Simulation summary

crystal	symmetry	theory	remark	result
orthorhombic YbTbS₃	Cmcm	DFT (r2SCAN)	4f levels left out	energy above hull 34 meV/atom; density 6.36 g/cm³; net moment without the 4f moments of Tb 0.00 μB per formula unit; formation energy with spin-orbit coupling -2.221 eV/atom
monoclinic IrTe₅	C2/m	r2SCAN+rVV10	-	density 8.15 g/cm³
monoclinic IrPdSr₂O₆	C2/m	DFT (r2SCAN)	-	distance to the next valence band of its spin 0.20 eV
orthorhombic BiAu₁₀La	Pmmm	DFT (r2SCAN)	-	interband ε2 (0.5 eV) 66; interband ε2 (0.75 eV) 62; interband ε2 (1 eV) 49; interband ε2 (1.25 eV) 35; interband ε2 (1.5 eV) 24; interband ε2 (2 eV) 15